We ran GGA-PBEsol on VW3N4 (space group P-6m2) and found that its bulk modulus B_0 is 390 GPa.